Simulation summary

With DFT-r2SCAN, we obtain for the (11-20) Ga2CO surface in P3m1 (8.3-Å-thick slab) (remark: doubtful) a work function of 5.18 eV.